When In3AlO6 (P-6m2) (uniaxially strained by +0.8% along [11-20]) is calculated with evGW0@r2SCAN, the calculated band gap Eg is 2.90 eV.